Simulation summary

crystal	space group	functional	remark	energy of mixing from Ca2Pd2Zn and Ca2Pd2Ag in the Immm structure [meV/atom]
monoclinic AgZnPd4Ca4	C2/m	DFT-LDA	doubtful: it includes the strain energy of another functional's geometry	-5.982